DFT results

| compound | symmetry | case | method | remark | calculated energy band gap [eV] | experiment |
|---|---|---|---|---|---|---|
| V3SnO8 | Immm | - | HSE06 | doubtful | 2.11 | - |
| 2H-SiC | - | +3% shear strain between [1-100] and [0001] | LDA | - | 2.06 | unstrained SiC (2H, P63mc): band gap = 3.33 eV (indirect, exciton gap) |